{"formula": "the gas-phase protolysis SiCl(CH3)3 + CH3OH → Si(CH3)3(OCH3) + HCl", "xc": "transition-state theory with Eckart tunneling on r2SCAN-D4//ωB97X-D3(BJ)", "remark": "the same calculation in ωB97M-V missed its lab check on rates", "log10 of the rate constant in cm³ molecule⁻¹ s⁻¹ (100 °C, high-pressure limit)": -27.5, "log10 of the rate constant in cm³ molecule⁻¹ s⁻¹ (200 °C, high-pressure limit)": -24.8, "log10 of the rate constant in cm³ molecule⁻¹ s⁻¹ (300 °C, high-pressure limit)": -23.0, "log10 of the rate constant in cm³ molecule⁻¹ s⁻¹ (400 °C, high-pressure limit)": -21.7}
{"formula": "the gas-phase abstraction Co(tmeda)Cl2 + CH3 → Co(tmeda)Cl + CH3Cl", "case": "tmeda: tetramethylethylenediamine", "xc": "transition-state theory with Eckart tunneling on ωB97M-V//ωB97X-D3(BJ)", "remark": "not checked against measurements", "log10 of the rate constant in cm³ molecule⁻¹ s⁻¹ (100 °C, high-pressure limit)": -27.5, "log10 of the rate constant in cm³ molecule⁻¹ s⁻¹ (200 °C, high-pressure limit)": -24.7, "log10 of the rate constant in cm³ molecule⁻¹ s⁻¹ (300 °C, high-pressure limit)": -22.9, "log10 of the rate constant in cm³ molecule⁻¹ s⁻¹ (400 °C, high-pressure limit)": -21.5}
{"formula": "gas-phase ligand exchange between CuCl and SiH2Cl2 to form CuH and SiHCl3", "xc": "transition-state theory with Eckart tunneling on r2SCAN-D4//ωB97X-D3(BJ)", "remark": "not checked against measurements", "log10 of the rate constant in cm³ molecule⁻¹ s⁻¹ (100 °C, high-pressure limit)": -12.3, "log10 of the rate constant in cm³ molecule⁻¹ s⁻¹ (200 °C, high-pressure limit)": -11.8, "log10 of the rate constant in cm³ molecule⁻¹ s⁻¹ (300 °C, high-pressure limit)": -11.5, "log10 of the rate constant in cm³ molecule⁻¹ s⁻¹ (400 °C, high-pressure limit)": -11.5}
{"formula": "gas-phase reaction Al(CH3CH(CH3)O)(CH3)2 + HOSiH2OSiH2OH → Al(OSiH2OSiH2OH)(CH3CH(CH3)O)(CH3) + CH4", "case": "path: direct proton transfer from the second OH; second reactant: a molecular model of a pair of neighbouring silanols; surface modeled: silica", "xc": "transition-state theory with Eckart tunneling on PBE0-D3(BJ)//ωB97X-D3(BJ)", "remark": "not checked against measurements; overstated, as the saddle lies below the reactants", "log10 of the rate constant in cm³ molecule⁻¹ s⁻¹ (100 °C, high-pressure limit)": -10.1, "log10 of the rate constant in cm³ molecule⁻¹ s⁻¹ (200 °C, high-pressure limit)": -11.5, "log10 of the rate constant in cm³ molecule⁻¹ s⁻¹ (300 °C, high-pressure limit)": -12.6, "log10 of the rate constant in cm³ molecule⁻¹ s⁻¹ (400 °C, high-pressure limit)": -13.3}
{"formula": "gas-phase protolysis Ir(C2H4)2Cp + HI → Ir(C2H4)2I + CpH", "xc": "transition-state theory with Eckart tunneling on PBE0-D3(BJ)//ωB97X-D3(BJ)", "remark": "the same calculation in ωB97M-V missed its lab check on rates", "log10 of the rate constant in cm³ molecule⁻¹ s⁻¹ (100 °C, high-pressure limit)": -27.0, "log10 of the rate constant in cm³ molecule⁻¹ s⁻¹ (200 °C, high-pressure limit)": -24.3, "log10 of the rate constant in cm³ molecule⁻¹ s⁻¹ (300 °C, high-pressure limit)": -22.5, "log10 of the rate constant in cm³ molecule⁻¹ s⁻¹ (400 °C, high-pressure limit)": -21.2}
{"formula": "the gas-phase reaction Ti(N(CH3)2)4 + cyclo[CH2SiH2CH2SiH2] → Ti(CH2SiH2CH2SiH2N(CH3)2)(N(CH3)2)3", "case": "second reactant: a molecular model of a carbosilane ring of two Si; surface modeled: a low-k organosilicate", "xc": "transition-state theory with Eckart tunneling on PBE0-D3(BJ)//ωB97X-D3(BJ)", "remark": "not checked against measurements; another of the model's groups binds in the highest saddle, which may lie too low", "log10 of the rate constant in cm³ molecule⁻¹ s⁻¹ (100 °C, high-pressure limit)": -27.0, "log10 of the rate constant in cm³ molecule⁻¹ s⁻¹ (200 °C, high-pressure limit)": -24.9, "log10 of the rate constant in cm³ molecule⁻¹ s⁻¹ (300 °C, high-pressure limit)": -23.5, "log10 of the rate constant in cm³ molecule⁻¹ s⁻¹ (400 °C, high-pressure limit)": -22.4}
{"formula": "the gas-phase ligand exchange Rh(CH2CHCH2)(CO)2 + SiH2Cl2 → RhCl(CO)2 + SiH2ClCH2CHCH2", "xc": "transition-state theory with Eckart tunneling on PW6B95-D3(BJ)//ωB97X-D3(BJ)", "remark": "not checked against measurements", "log10 of the rate constant in cm³ molecule⁻¹ s⁻¹ (100 °C, high-pressure limit)": -28.9, "log10 of the rate constant in cm³ molecule⁻¹ s⁻¹ (200 °C, high-pressure limit)": -26.1, "log10 of the rate constant in cm³ molecule⁻¹ s⁻¹ (300 °C, high-pressure limit)": -24.2, "log10 of the rate constant in cm³ molecule⁻¹ s⁻¹ (400 °C, high-pressure limit)": -22.9}
{"formula": "gas-phase reaction MoOCl4 + C6H5OH → MoO(OC6H5)Cl3 + HCl", "case": "second reactant: a molecular model of a phenolic hydroxyl; surface modeled: an oxidised carbon mask, or a resist", "xc": "transition-state theory with Eckart tunneling on r2SCAN-D4//ωB97X-D3(BJ)", "remark": "not checked against measurements", "log10 of the rate constant in cm³ molecule⁻¹ s⁻¹ (100 °C, high-pressure limit)": -15.4, "log10 of the rate constant in cm³ molecule⁻¹ s⁻¹ (200 °C, high-pressure limit)": -15.4, "log10 of the rate constant in cm³ molecule⁻¹ s⁻¹ (300 °C, high-pressure limit)": -15.4, "log10 of the rate constant in cm³ molecule⁻¹ s⁻¹ (400 °C, high-pressure limit)": -15.3}
{"formula": "gas-phase reaction Zn(C2H5)2 + CH3OH → Zn(C2H5)(CH3O) + C2H6", "xc": "transition-state theory with Eckart tunneling on ωB97M-V//ωB97X-D3(BJ)", "remark": "this method missed its lab check on rates", "log10 of the rate constant in cm³ molecule⁻¹ s⁻¹ (100 °C, high-pressure limit)": -22.5, "log10 of the rate constant in cm³ molecule⁻¹ s⁻¹ (200 °C, high-pressure limit)": -20.8, "log10 of the rate constant in cm³ molecule⁻¹ s⁻¹ (300 °C, high-pressure limit)": -19.7, "log10 of the rate constant in cm³ molecule⁻¹ s⁻¹ (400 °C, high-pressure limit)": -18.8}
{"formula": "gas-phase ligand exchange Ru(C2H5)Cp(CO)2 + AlH3 → RuHCp(CO)2 + AlH2(C2H5)", "xc": "transition-state theory with Eckart tunneling on PBE0-D3(BJ)//ωB97X-D3(BJ)", "remark": "not checked against measurements", "log10 of the rate constant in cm³ molecule⁻¹ s⁻¹ (100 °C, high-pressure limit)": -27.1, "log10 of the rate constant in cm³ molecule⁻¹ s⁻¹ (200 °C, high-pressure limit)": -24.3, "log10 of the rate constant in cm³ molecule⁻¹ s⁻¹ (300 °C, high-pressure limit)": -22.4, "log10 of the rate constant in cm³ molecule⁻¹ s⁻¹ (400 °C, high-pressure limit)": -21.1}
{"formula": "gas-phase reaction MoO2Br2 + SiF(OSiH3)3 → MoO2BrF + SiBr(OSiH3)3", "case": "second reactant: a molecular model of a fluoride; surface modeled: silica", "xc": "transition-state theory with Eckart tunneling on r2SCAN-D4//ωB97X-D3(BJ)", "remark": "not checked against measurements", "log10 of the rate constant in cm³ molecule⁻¹ s⁻¹ (100 °C, high-pressure limit)": -33.0, "log10 of the rate constant in cm³ molecule⁻¹ s⁻¹ (200 °C, high-pressure limit)": -29.6, "log10 of the rate constant in cm³ molecule⁻¹ s⁻¹ (300 °C, high-pressure limit)": -27.3, "log10 of the rate constant in cm³ molecule⁻¹ s⁻¹ (400 °C, high-pressure limit)": -25.7}
{"formula": "gas-phase ligand exchange between GeCl4 and AlI3 to form GeCl3I and AlClI2", "xc": "transition-state theory with Eckart tunneling on ωB97M-V//ωB97X-D3(BJ)", "remark": "not checked against measurements", "log10 of the rate constant in cm³ molecule⁻¹ s⁻¹ (100 °C, high-pressure limit)": -20.5, "log10 of the rate constant in cm³ molecule⁻¹ s⁻¹ (200 °C, high-pressure limit)": -19.4, "log10 of the rate constant in cm³ molecule⁻¹ s⁻¹ (300 °C, high-pressure limit)": -18.6, "log10 of the rate constant in cm³ molecule⁻¹ s⁻¹ (400 °C, high-pressure limit)": -18.1}